Computed values

orthorhombic Zr3IrN (space group Cmcm, No. 63), neutral B interstitial, pure-element reservoirs, 30-atom supercell by AM05 (remark: doubtful: it includes the strain energy of another functional's geometry) → defect formation energy -0.07 eV